Computed values

## In2AsSb (P-4m2), neutral Sb vacancy defect, 32-site supercell
r2SCAN results
mean outward shift of the defect site's first shell of neighbours: -0.474 Å
largest shift of a host atom: 0.682 Å

## 6R-calcium disilicide (R-3m), (11-20) facet, 7.7 Å thick
PW91 results
work function: 3.54 eV

## Ge3CSi12 (R3)
PBE results
formation energy: 0.25 eV/atom

## Al3Cu2 (P-3m1), In incorporated on the Cu sublattice, 1 out of 12
rVV10 results
remark: doubtful: it includes the strain energy of another functional's geometry
substitution energy: 2.45 eV

## AlIn2PAs2 (Cm), (0 1 0) facet, 8.3 Å thick
LDA results
electron affinity: 4.23 eV

## Zn4HgMg3S8 (R3m)
optB88-vdW results
mean electron effective mass: 0.17 m_e

## rhombohedral Sb (R-3m), (11-20) surface, 8.8 Å film
PBE results
remark: doubtful
density of states within about 0.2 eV of the Fermi level: 0.195 states/eV per atom

## PbSnGe2Se4 (Pm)
rVV10 results
formation energy: -0.37 eV/atom